DFT results

Within r2SCAN meta-GGA, Y(SeO₃)F (P-1, triclinic) is found to have an elastic stiffness C24 of -15.1 GPa, an elastic stiffness C25 of -2.2 GPa, an elastic stiffness C26 of -20.3 GPa, an elastic stiffness C34 of -21.7 GPa, an elastic stiffness C35 of -20.0 GPa and an elastic stiffness C36 of -0.8 GPa. WRh₈ (I4/mmm, tetragonal) was studied in r2SCAN meta-GGA, where its elastic stiffness C11 equals 522 GPa, its elastic stiffness C12 equals 124 GPa, its elastic stiffness C13 equals 213 GPa, its elastic stiffness C33 equals 446 GPa, its elastic stiffness C44 equals 203 GPa and its elastic stiffness C66 equals 118 GPa. Within r2SCAN meta-GGA, Sr₂SnO₄ (strontium orthostannate) (P4₂/ncm, tetragonal) is found to have an elastic stiffness C11 of 169 GPa, an elastic stiffness C12 of 95.0 GPa, an elastic stiffness C13 of 90.9 GPa, an elastic stiffness C33 of 221 GPa, an elastic stiffness C44 of 59.6 GPa and an elastic stiffness C66 of 80.3 GPa. Y2NiZn3 (Pmm2) was studied in r2SCAN meta-GGA, where its elastic stiffness C44 equals 26.6 GPa, its elastic stiffness C55 equals 33.2 GPa and its elastic stiffness C66 equals 36.7 GPa.